Calculated properties

## surface reaction CHCC_ads → CH_ads + C2_ads on RuAl(100), Al termination
rev-vdW-DF2 results
remark: not checked against measurements
reaction energy for separately adsorbed reactants and products: 0.93 eV

## underdense amorphous InGaZnO₄ of density 5.24 g/cm³, O atom (bonded to 1 In and 2 Ga; 2.90 Å from the defect) at interstitial H (charge -1; as H on metal; nearest metals Zn at 1.8 Å, In at 1.9 Å, In at 2.8 Å, Ga at 2.8 Å and In at 3.1 Å)
DFT (r2SCAN) results
remark: not checked against measurements; a learned potential made the glass; usually not the lowest form at this charge; without the cell's charged background, about 0.2 eV higher per unit of positive charge; with the core hole its sign may differ
initial-state O 1s core-level binding energy shift relative to the O average in the defect-free film: 0.20 eV
O 1s BE shift (initial state only, same atom, defective minus pristine): -0.09 eV

## regular Si atom (as a self-trapping site) near the interface of monoclinic HfO2(001) on amorphous SiO2, 0.6 Å into the amorphous SiO2 from interface 1, at a site bonded to 4 O
HISS results
remark: one site in one model; the carrier is trapped on other atoms nearby; the same calculation in HSE06 missed its lab check
ε(+2/0) − E_VBM (monoclinic HfO₂): 1.64 eV

## hydrogenated amorphous silicon, with 10% H (modelled as H12Si108), one NH3 molecule, at one cell's bottleneck, in a ring of 17 Si atoms, centred 0.81 Å from the nearest atom of the undisturbed glass, closest contact H to H 1.64 Å
PBE0-D3(BJ) on r2SCAN+rVV10 geometries results
remark: not checked against measurements; a learned potential made the glass; for the intact gas, which may also react with the glass
activation energy for permeation, from the gas phase to the top of the easiest path through the glass: 0.93 eV
diffusion activation energy ED (maximum along the most favourable pathway through the glass, measured from the most stable site): 2.39 eV

## Si(100) (2×1) reconstructed surface with every dimer atom capped by one H, SnCl4 adsorbed, 1.18 nm² cell, gas at 10 Pa
transition-state theory on ωB97M-V//r2SCAN+rVV10 results
remark: not checked against measurements
log10 θeq of the intact molecule at 250 °C, neglecting reactions: -8.0

## perovskite-phase SrTiO₃ with 1 zinc substituted for titanium and 1 oxygen vacancy for every 4 formula units, lowest arrangement found, stress-free, space group Cm
HSE06 on r2SCAN+rVV10 geometries results
remark: not checked against measurements; its symmetry isn't settled
calculated band gap: 3.34 eV

## added Cu atom in a-Si₃N₄, charge +1, mean over cells
PBEsol on r2SCAN geometries results
remark: not checked against measurements; a learned potential made the glass; the guest binds to a flaw of the glass in some cells
barrier to diffuse 10 Å from its lowest-energy site: 2.34 eV

## α-cristobalite SiO2(101) with 4.9 single silanols per nm², band of the torsion of NH2 bonded to Hf (mixed with the motion of the slab's own bonds; one mode per cell) at the reacting site after the step O-HfCl3* + NH3 → O-HfCl2(NH2)* + HCl (earlier: HfCl4 binds at O-H and loses Cl as HCl), 1.6 nm² cell
DFT-PBEsol results
remark: not checked against measurements; the product may have lower forms; less sure, as it couples to atoms that were held; rough, from few k-points
sum of the two in-plane components of the infrared intensity per cell: 14 km/mol

## gas-phase reaction e + TeH(SH) → SH⁺ + TeH + 2e
PBE0-D3(BJ)//ωB97X-D3(BJ) results
remark: not checked against measurements
thermochemical threshold Eth(0 K): 12.52 eV

## PF₃ adsorbate on Ni-terminated δ-Ni₂Si(100) (lattice axes b < a < c)
r2SCAN+rVV10//rev-vdW-DF2 results
remark: the same calculation in rev-vdW-DF2 missed its lab check on binding energies
ΔG of adsorption at 200 °C and a pressure of 10 Pa, harmonic adsorbate model: -0.71 eV
ΔG of adsorption at 300 °C and a pressure of 10 Pa, harmonic adsorbate model: -0.47 eV
ΔG of adsorption at 400 °C and a pressure of 10 Pa, harmonic adsorbate model: -0.22 eV

## amorphous oxide of In and Ga in the atomic ratio 1:2, In atom (neighbours O at 2.13, 2.18, 2.22, 2.25 and 2.26 Å; H at 2.06 Å; nearest metal Ga at 3.08 Å; 2.06 Å from the defect) at an O vacancy holding one H (charge 0; as H on metal; the missing O was bonded to 2 In and 1 Ga; nearest metals Ga at 1.8 Å, In at 2.2 Å, In at 2.3 Å, Ga at 3.0 Å and Ga at 3.4 Å)
HSE06 on r2SCAN geometries results
remark: a learned potential made the glass; this form is never the stable one in HSE06
s-orbital spin population in the atom's PAW sphere: 0.003 electrons
atomic p spin population (PAW sphere): 0.005 electrons
on-site d spin population (PAW sphere): 0.002 electrons

## Au (Fm3̄m), V_Au-mediated Ti_Au diffusion, path: the lowest for long-range travel
RPBE results
barrier height for migration: 1.11 eV

## aqueous-phase reaction between CH₃C(O)OOH and SiH₃F forming CH₃COOH and SiH₂F(OH), undissociated molecules at 1 mol/L in pure water, no explicit solvent
PBE0-D3(BJ)/SMD//B3LYP-D4 results
remark: checked against only a few measurements
ΔrG(25 °C): -438.0 kJ/mol

## the reaction Al(dmap)* → Al* + dmap* on Ni(111), dmap: 1-dimethylamino-2-propoxide
harmonic transition-state theory on rev-vdW-DF2 results
remark: this method missed its lab check on barriers; DFT didn't follow the whole path
200 °C forward rate constant, log10(k/s⁻¹): -6.5
300 °C forward rate constant, log10(k/s⁻¹): -3.3
400 °C forward rate constant, log10(k/s⁻¹): -1.0
300 °C reverse rate constant per site at unit coverages, log10(k/s⁻¹): 7.9

## monoclinic HfO₂ (P2₁/c), Si on the Hf site adjacent to N on the O site, charge 0, spin 1/2, on the O site with 4 Hf at a mean 2.20 Å, about C1 symmetry, nucleus: Hf with 6 O at 2.03 to 2.23 Å and 1 N at 2.44 Å, 2.44 Å from the atom with the most spin
PBEsol on HSE06 geometries results
remark: this charge is never the stable one
N↑ − N↓ in the atom's Voronoi cell: 0.006 electrons

## single CuInP₂S₆-type layer of CuInP₂S₆, at +4% biaxial strain, relaxed from a polar start, dipole pointing up
r2SCAN+rVV10 results
remark: not checked against measurements
lattice parameter: 6.330 angstrom
separation of the two outermost atomic planes: 3.31 angstrom
out-of-plane 2D polarisation (positive upwards): 4.470 pC/m
ΔV (vacuum above minus vacuum below): 0.504 V
mean in-plane 2D stress (positive if tensile): 3.13 N/m

## MoOI₃* on Mo(321)
optB88-vdW//rev-vdW-DF2 results
remark: the same calculation in rev-vdW-DF2 missed its lab check; a pose with a barely broken bond is lower; some starts fell apart, so it may be short-lived
E_ads (negative if bound): -7.34 eV
formation energy taking Mo(s), HI(g), H₂O(g) and H₂(g) as the reference states: -8.41 eV

## In-Ga-Zn oxide (amorphous, 3:1:1 metal atomic ratio), O atom (bonded to 2 In and 2 Ga at 1.87 to 2.56 Å), defect-free, quenched sample 2
DFT (r2SCAN) results
remark: such values missed their lab check; a learned potential made the glass
electric quadrupole coupling constant C_Q of the O-17 nucleus: 4.43 MHz
EFG tensor asymmetry: 0.58

## regular Al-O bond near the interface of Al2O3 on GaN(0001), 1.6 Å into the amorphous Al2O3 from interface 1, the Ga face, (0001), of GaN against Al2O3, total charge 0, reaction: among the atoms of Al-O + H2, a step that breaks Ga-O, O-Al and H-H and forms Ga-H and O-H
HSE06 + transition-state theory with a kT/h prefactor results
remark: one path at one site in one model; a more direct path may be much lower; not checked against measurements
decadic logarithm of the forward rate constant in 1/s, corrected for zero-point energy, at 125 °C: 3.0
decadic logarithm of the forward rate constant in 1/s, corrected for zero-point energy, at 400 °C: 7.3
log10 kr (s⁻¹, ZPE-corrected, T = 125 °C): 8.3
log10 kr (s⁻¹, ZPE-corrected, T = 400 °C): 10.4

## SiF₂I₂* → SiFI₂* + F* on the Si-terminated tetragonal MoSi₂(112) surface
rev-vdW-DF2 results
remark: this method missed its lab check
forward barrier Ea,fwd, referenced to the adsorbed reactant: 0.77 eV
saddle-point energy with respect to the gaseous reactant: 0.22 eV

## beta-Si₃N₄, native Si interstitial, net spin 1 μB at charge +1 and 0 μB at charge 0
r2SCAN + one-dimensional multiphonon theory with HSE06 coupling results
remark: the spin is unsure; other routes probably dominate; such values missed their lab check badly, and real capture can be far faster
direct nonradiative multiphonon hole capture cross section at T = 300 K, initial charge state 0: 2.4e-23 cm²

## gaseous TaOCl, name: chlorooxotantalum
binary-encounter-Bethe (BEB) theory on Hartree-Fock orbitals with an ωB97M-V threshold results
remark: not checked against measurements; Hartree-Fock's electronic state may differ from DFT's; a ground state's spin is unsure; spin-contaminated; lacks the spin-orbit correction
total ionisation cross section σ_ion for 10 eV electrons: 0.488 Å²
total ionisation cross section σ_ion for 12 eV electrons: 0.960 Å²
total ionisation cross section σ_ion for 15 eV electrons: 1.91 Å²
total ionisation cross section σ_ion for 20 eV electrons: 4.08 Å²
total ionisation cross section σ_ion for 30 eV electrons: 6.72 Å²
total ionisation cross section σ_ion for 50 eV electrons: 8.72 Å²

## sp²-bonded a-BN, reaction B-N + HF → B-F + H-N of one molecule with one B-N bond, at one 1.46 Å bond picked as typical, with the attacked B bonded to 3 N, and the leaving N to 3 B at angles of 121° and 129° to the bond, in the product
r2SCAN+rVV10 results
remark: the glass is a bond-switching model
net atomic charge on the attacked B (Bader): 2.34 e
Bader charge on the leaving N atom: -1.92 e
QTAIM charge of the molecule's F atom: -0.86 e
transferred-H Bader charge: 0.41 e

## dissociative ionization of gaseous GeH₃(NH₂) to GeH₃⁺ + NH₂ + 2e⁻ by electron impact
r2SCAN-D4//ωB97X-D3(BJ) results
remark: not checked against measurements
thermochemical threshold Eth(0 K): 11.46 eV